First-principles data

compound & symmetry & case & method & remark & result \\
\hline
Cl adsorbed on clean AlN(10-10), coverage 8.6 nm⁻² & - & removal of one surface atom as AlCl3(g), 0.93 nm^2 surface supercell & r2SCAN+rVV10 & not checked against measurements; a rebuilt layer, which a real surface needn't reach; an upper bound & lowest-energy removal cost among the sites examined, any ligands taken off the surface 1.37 eV \\
single interstitial Cu atom in a-SiOCN:H with 11% H & - & net charge +1, mean of the cells & r2SCAN & the glass is a bond-switching model & Q$_{Bader}$(Cu) at the saddle point of the migration path 0.72 e; total magnetization at the diffusion saddle point 0 Bohr magnetons; minimum Cu–neighbour separation at the saddle point of the migration path 1.94 Å; host strain energy at the saddle point of the hop 0.66 eV \\
gas-phase dissociative electron attachment e⁻ + AlCl(NHMe) → Al(NHMe) + Cl⁻ & - & - & PBE0-D3(BJ)//ωB97X-D3(BJ) & not checked against measurements & thermochemical reaction threshold ΔE(0 K) -0.07 eV \\
scission of surface-bound Co(CO)(NO) into surface-bound Co(CO) and NO on Co(0001) & - & - & harmonic transition-state theory on rev-vdW-DF2 & this method missed its lab check on barriers & log10 of the reverse rate coefficient in s⁻¹ per surface site at 300 °C, for unit coverages of the reacting species 11.2 \\
baddeleyite (zirconia) & - & substitutional tungsten on the zirconium site, lowest-energy structure taken separately for each charge & HSE06 & the supercell may bias an open shell's anisotropy; not checked against measurements & lowest eigenvalue of the elastic dipole tensor in charge state 0 (positive for lattice expansion) -6.0 eV; second-largest principal component of the elastic dipole tensor for charge state 0 (positive if the defect expands the lattice) -5.4 eV; elastic dipole tensor, max. principal value (q = 0, > 0 for expansion) -2.8 eV \\
coherent epitaxial Co film on Cu(100) & - & 3 ML & r2SCAN+rVV10 & - & work function, φ 4.39 eV; d$_{min}$(first layer–Cu_sub) 2.53 Å; QTAIM (Bader) charge per atom of the first layer 0.07 e; absolute value of the Hirshfeld-projected spin moment per atom, top layer 1.96 Bohr magnetons; E$_d$ − E$_F$ of the surface layer -1.67 eV \\
dimerized Si(100)-(2×1) surface saturated with one H atom per dimer atom & - & reaction Si-H* + Mo(MeCp)(CO)2(NO) → Si-Mo(CO)2(NO)* + MeCpH (Mo(MeCp)(CO)2(NO) = dicarbonyl(methylcyclopentadienyl)(nitrosyl)molybdenum), simulation cell cross-section 1.18 nm² & r2SCAN+rVV10 & this method missed its lab check on barriers & barrier height measured from the adsorbed state 2.12 eV; transition-state energy referenced to the reactants at infinite separation 1.55 eV \\
*Al(CH$_3$)$_2$Cl + *CuCl → *Al(CH$_3$)$_2$Cl$_2$ + *Cu on Al-terminated θ-phase CuAl$_2$(001) & - & - & optB88-vdW//rev-vdW-DF2 & the same calculation in rev-vdW-DF2 missed its lab check; further bonds break past the saddle & ΔE‡ from the separately adsorbed reactants 0.58 eV \\
bare Mo(110) & - & tetrakis(dimethylamido)hafnium adsorbed on a full inhibitor layer of pyridine (bound by pyridine → C5H4N* + ½ H2; 4.6 per nm²), less one molecule per cell,, 1.54 nm² cell & optB88-vdW//r2SCAN+rVV10 & not checked against measurements & molecular ΔE$_{ads}$ (negative for binding) -0.80 eV \\
the gas-phase dissociative electron attachment e⁻ + CF2I2 → CFI2 + F⁻ & - & - & r2SCAN-D4//ωB97X-D3(BJ) & not checked against measurements & thermochemical reaction threshold ΔE(0 K) 1.31 eV \\
wurtzite gallium nitride & P6$_3$mc & substitutional cadmium on the gallium site, charge state -1, free-carrier scattering neglected, defect concentration 1 × 10²⁰ cm⁻³, directionally averaged & r2SCAN + T-matrix and Boltzmann transport & this method missed its lab check on dopants that give free carriers & lattice thermal conductivity at 300 K with defect scattering from the mass difference only 175 W/m-K \\
the reaction 21/10 [AlCl3]2(g) + TiI4(g) + 7/2 H2(g) → TiAl(s) + 14/5 AlCl2I(g) + 2/5 AlI3(g) + 7 HCl(g) & - & - & CCSD(T) with measured sublimation enthalpies and rev-vdW-DF2's formation energy of the solid & - & reaction enthalpy at 298 K 9.52 eV \\
HF$_2$⁻-induced splitting of SiF$_3$-OSiH$_3$ (SiO$_2$ model cluster) at its Si–O bond under aqueous conditions & - & 3 added explicit waters, c(etchant) = 1 mol/L, along the associative path & ωB97M-V/C-PCM//B3LYP-D4 & this method missed its lab check; rough, as its top isn't a saddle & ΔG‡ at 25 °C (maximum rise in G from the reactants or any prior minimum) 28.1 kJ/mol; log10 k (Eyring, per bond, k in s⁻¹, 25 °C, 1 M etchant) 7.9 \\
hydrogenated amorphous silicon carbonitride (a-SiCN:H, 39 at.% H, Si$_{36}$N$_{22}$C$_{28}$H$_{54}$ cell) & - & reaction Si-CH3 + HBr → Si-Br + CH4 of one molecule with one Si-CH3 bond, single representative site, Si-C length 1.87 Å, attacked Si coordination 1 H + 3 C, leaving C coordination 3 H + 1 Si, angles at C of 105, 113 and 114 deg to the bond & r2SCAN+rVV10 & this method missed its lab check on reaction energies; the glass is a bond-switching model & reaction free energy ΔG (T = 25 °C, p = 1 bar for each gas, byproduct desorbed into the gas) -1.11 eV; reaction free energy ΔG (T = 400 °C, p = 1 bar for each gas, byproduct desorbed into the gas) -1.08 eV; reaction free energy ΔG (T = 900 °C, p = 1 bar for each gas, byproduct desorbed into the gas) -1.02 eV \\
fluorine-terminated rutile SnO$_2$(110) slab (4.7 on-top and 4.7 bridge-site F per nm²) that has adsorbed 6.2 HF per nm² & - & 1.29 nm^2 surface supercell & r2SCAN+rVV10 & a rebuilt layer, which a real surface needn't reach; sensitive to the slab's thickness & broken back-bond count per simulation cell 10 \\
m-hafnium oxide & - & cobalt interstitial, charge 0, spin 1/2, about C1 symmetry, nucleus: Hf with 7 O at 2.10 to 2.26 Å and 1 Co at 2.75 Å, 2.75 Å from the atom with the most spin & DD-PBE0 on HSE06 geometries & - & net unpaired spin inside the atomic Voronoi polyhedron -0.113 electrons \\
bond scission of adsorbed CH$_3$NH$_2$ that gives CH$_2$NH$_2$* and H* on iridium (111) & - & - & harmonic transition-state theory on RPBE//rev-vdW-DF2 & - & log10 of the forward rate constant in s⁻¹ at 200 °C 2.3; log10 of the forward rate constant in s⁻¹ at 300 °C 4.1; log10 of the forward rate constant in s⁻¹ at 400 °C 5.4; log10 of the reverse rate coefficient in s⁻¹ per surface site at 300 °C, for unit coverages of the reacting species 4.1; log10 γ at 300 °C, γ = reaction probability per gas-surface collision -7.1 \\
gaseous RhOI & - & name: iodooxorhodium & PBE0-D3(BJ)//ωB97X-D3(BJ) & not checked against measurements & vertical ionisation energy (VIE) 9.16 eV; EA_ad 2.90 eV \\
hydroxyl-terminated hexagonal La$_2$O$_3$(0001) with a surface OH density of 10.0 nm⁻² & - & N atom (in C9H17N2Zr; bonded to 2 C and Zr; accepting an H bond from O; one of 2 alike) of the adsorbed product of the step O-H* + ZrCp(NMe2)3 → O-Zr(C5H5)(NMe2)2* + HNMe2, 0.83 nm⁻² coverage & r2SCAN on r2SCAN+rVV10 geometries & one of several forms of this termination; the surface is metastable, as it has a lower form; the product may have lower forms; a little less sure, as it converged slowly & Q$_{Bader}$ of N (final state, incl. core-hole charge) -1.20 e; adsorbate Bader electron gain in the core-hole state (overstates charge transfer) 0.17 \\
amorphous In-Ga-Zn oxide (In:Ga:Zn = 5:1:3) & - & Zn atom (bonded to 4 O; 3.13 Å from the defect) at interstitial H (charge +1; as a hydroxyl; nearest metals Ga at 2.4 Å, Zn at 2.5 Å, Zn at 2.6 Å, Zn at 3.1 Å and Ga at 3.2 Å) & HSE06 on r2SCAN geometries & such values missed their lab check; a learned potential made the glass; includes a lasting rearrangement of the glass & ⁶⁷Zn quadrupolar coupling constant C_Q 13.7 MHz \\
low-density amorphous structure of InGaZnO$_4$ at 5.24 grams per cubic centimetre & - & 11 O atoms (those within 4 Å of the defect) at an O vacancy holding one H (charge +1; as H on metal; the missing O was bonded to 1 In and 2 Zn; nearest metals Zn at 1.8 Å, In at 2.2 Å, Zn at 2.9 Å, Ga at 3.1 Å and Ga at 3.2 Å) & r2SCAN & not checked against measurements; a learned potential made the glass; without the cell's charged background, about 0.2 eV higher per unit of positive charge & mean O 1s ΔBE (initial state, same atoms, defective minus defect-free) 0.19 eV \\
reaction CoCl$_2$(OH$_2$)(g) → CoCl(OH$_2$)(g) + Cl(g) & - & - & B2GP-PLYP-D3(BJ)//ωB97X-D3(BJ) & not checked against measurements; spin-contaminated & D_0 3.72 eV \\
anatase TiO2 & I41/amd & Fe on Ti's site, charge -2, spin 2, about D2d symmetry, nucleus: Ti with 6 O at 1.87 to 2.02 Å, 3.02 Å from the atom with the most spin, mean of 4 alike & DD-PBE0 on HSE06 geometries & hardly checked against measurements for such a metal & ⁴⁷Ti isotropic hyperfine coupling constant -0.48 MHz; titanium-47 axial hyperfine parameter b, defined by A∥ = a + 2b -0.23 MHz \\
wurtzite Al$_{0.67}$Sc$_{0.33}$N doped with 16.7% B on the cation sites & - & (0001) film, in-plane biaxial strain -3%, a single quasi-random Al$_{24}$Sc$_{16}$B$_8$N$_{48}$ configuration & LDA & the same calculation in r2SCAN+rVV10 missed its lab check & electromechanical coupling factor kt² 7.6 % \\
transition state of the gas-phase oxygen transfer MoOF4 + CO → MoF4 + CO2 & - & along the triplet reaction coordinate & ωB97X-D3(BJ) & - & imaginary frequency magnitude 240 cm^-1; r(Mo–C) for the extra bond linking the two reactants 2.37 Å; Mayer bond order (MBO) of the additional Mo–C bond linking the reactants 0.30; Hirshfeld charge of the first reactant fragment -0.24 e; integrated spin density on the atoms of reactant 1 1.73 \\
aluminum antimonide (AlSb) & F-43m & carbon interstitial & HSE06 & a lower state may be missing; this method missed its lab check & highest thermodynamically stable charge state 1 e; lower limit of the stable charge states -2 e \\
gaseous WH4⁻ & - & quartet, anion of: tungsten tetrahydride & ωB97X-D3(BJ) & - & ZPVE 0.560 eV; lowest harmonic vibrational wavenumber 312 cm^-1; maximum harmonic vibrational wavenumber 1768 cm^-1 \\
splitting of chemisorbed SiCl$_2$F$_2$ into adsorbed SiCl$_2$F and a fluorine adatom on Si-terminated Mo$_5$Si$_3$(110) & - & - & optB88-vdW//rev-vdW-DF2 & not checked against measurements & surface reaction energy ΔE, each adsorbate in its own cell -0.54 eV \\
gaseous Cu(NMe2)2 & - & name: bis(dimethylamido)copper & PBE0-D3(BJ)//ωB97X-D3(BJ) & not checked against measurements & VDE (anion) 1.91 eV \\
C11b MoSi$_2$ (112)[1-10] symmetric tilt GB with S on Mo sites & - & segregant areal density 4.89 nm^-2 & r2SCAN & - & minimum S–Si separation 2.38 Å; minimum S–Mo separation 2.68 Å; Bader partial charge on the S solute -0.98 e; expansion normal to the boundary relative to the clean boundary 0.44 Å \\
clean α-Al$_2$O$_3$(0001) surface with an adsorbed Sn_6 cluster & - & prior to any reaction with the substrate & PBEsol & the same calculation in r2SCAN+rVV10 missed its lab check; the flat form isn't level & energy of the heaped or upright form less the flat-lying form -0.71 eV \\
adatom of silicon on the Si-terminated (021) facet of TiSi$_2$ (C49) & - & bulk-terminated surface & r2SCAN & not checked against measurements; a lower path may exist; another, rearranged cut of this plane is lower; this ideal face wouldn't be stable in equilibrium & hTST prefactor for jumps across [100] 4.1 THz; imaginary frequency at the top of the migration barrier across [100], given as a positive number 2.7 THz \\